r2SCAN+U gives Cd₂MnNbO₆ (No. 12) an E_form of -2.10 eV atom⁻¹.

DFT-r2SCAN gives Ca₂Cu₆As₅ (No. 139) a real part of the dielectric constant at a wavelength of 633 nm of 4.6 and an imaginary relative permittivity (2nk) at 633 nm of 16.

DFT-r2SCAN gives Ca₄ZnGa (No. 123) a reflectance at 450 nm of 52 %, a reflectance at 550 nm of 71 %, a reflectance at 633 nm of 71 % and a reflectance at 650 nm of 72 %.

DFT-r2SCAN gives Ni₂Pd₃Pt (No. 12) an E_form of -0.04 eV atom⁻¹.

r2SCAN+rVV10 predicts that SrCeCuTe3 (Cmcm) has a normalized first moment of the occupied Te 5s projected density of states about the VBM of -11.11 eV, an occupation n_5p per Te atom of 4.8 and a normalized first moment of the occupied Te 5p projected density of states about the VBM of -2.71 eV.

r2SCAN+rVV10 gives CaPbSn₂S₄ (No. 10) a m_e* of 0.15 m_e.

r2SCAN+U+rVV10 gives TlAgVI₆ (No. 5) a normalized first moment of the occupied V 3d projected density of states about the VBM of -1.94 eV, an occupation n_5p per I atom of 5.3 and a normalized first moment of the occupied I 5p projected density of states about the VBM of -2.06 eV.

DFT-r2SCAN predicts that HfFeB4 (Pbam) has a Fermi-level DOS including spin-orbit effects of 0.25 per eV per atom and a cohesive energy with SOC of 6.51 eV atom⁻¹.